Simulation summary

mBJ predicts that Ba4PbZr5O15 [P4/mmm] has a m_e* of 0.65 m0.

DFT-PBEsol predicts that rhombohedral ScBPAs [R3m] (remark: doubtful: the gap is so narrow that the bands may be inverted) has a m_e* of 0.49 m0.

DFT-PBEsol gives rhombohedral Pb3Si3N8 [R3] (with the lattice vectors of Ge3Si3N8) a m_e* of 0.20 m0.

optB88-vdW gives trigonal CsSbP2O8 [P-3] (uniaxial [0001] strain of +0.8%) a m_e* of 1.13 m0.

DFT (LDA) gives orthorhombic Si2GeO6 [C222] (+2% (010) biaxial strain, out-of-plane dimension fixed) a m_e* of 0.54 m0.

r2SCAN+rVV10 gives In2Ga2SeTe3 [Fmm2] (+1.5% biaxial strain in the (100) plane) a m_e* of 0.20 m0.

DFT-PBE predicts that tetragonal Hf2PbBaO6 [P4/mmm] (remark: doubtful) has a m_e* of 0.86 m0.

DFT (r2SCAN) gives monoclinic MoWO6 [C2/m] a m_e* of 0.27 m0.

DFT-PBEsol predicts that monoclinic AlGaYN3 [Cm] (uniaxial [100] strain of +1.5%) has a m_e* of 0.66 m0.

WC predicts that Pb2HfTiO6 [R3m] has a m_e* of 1.18 m0.

DFT-PBEsol gives InGaO3 [Cm] (+1.5% uniaxial strain along [010]) a m_e* of 0.19 m0.

DFT-PBEsol predicts that a 2D slab of MoWTe4 (+2% equibiaxial in-plane strain) has a m_e* of 0.37 m0.